Task: estimate the r²SCAN result for Ni6ZnB2 in Immm.
Answer: mean Bader basin volume (Ni) 10.3 Å³, mean Bader basin volume (Zn) 10.1 Å³ and mean Bader basin volume (B) 6.9 Å³

Q: What does r²SCAN give for TaMnFeGe in F-43m?
A: The mean Bader basin volume (Ta) is 13.1 Å³, the mean Bader basin volume (Mn) is 11.5 Å³, the mean Bader basin volume (Fe) is 12.0 Å³ and the mean Bader basin volume (Ge) is 14.1 Å³.

Task: estimate the r2SCAN+rVV10 result for C26H36N4O6 in P-1.
Answer: mean Bader basin volume (C) 8.3 Å³, mean Bader basin volume (H) 6.0 Å³, mean Bader basin volume (O) 17.5 Å³ and mean Bader basin volume (N) 14.1 Å³

Q: What does r²SCAN give for KNaAgF6 in C2?
A: The mean Bader basin volume (K) is 20.7 Å³, the mean Bader basin volume (Na) is 8.2 Å³, the mean Bader basin volume (Ag) is 11.1 Å³ and the mean Bader basin volume (F) is 17.5 Å³.

Q: What does r²SCAN give for Sc2NiIrIn4 in Amm2?
A: The mean Bader basin volume (Sc) is 12.6 Å³, the mean Bader basin volume (Ni) is 18.0 Å³, the mean Bader basin volume (Ir) is 26.2 Å³ and the mean Bader basin volume (In) is 22.1 Å³.

Q: What does r²SCAN give for RbBa2P5O15 in Pc?
A: The mean Bader basin volume (Rb) is 26.6 Å³, the mean Bader basin volume (Ba) is 25.0 Å³, the mean Bader basin volume (P) is 2.9 Å³ and the mean Bader basin volume (O) is 17.0 Å³.

Task: estimate the r2SCAN+U result for Ti3O5 in P1.
Answer: mean Bader basin volume (Ti) 7.9 Å³ and mean Bader basin volume (O) 14.2 Å³

Task: estimate the r²SCAN result for ZrPt2Ag in I4/mmm.
Answer: mean Bader basin volume (Zr) 12.2 Å³, mean Bader basin volume (Pt) 19.7 Å³ and mean Bader basin volume (Ag) 15.6 Å³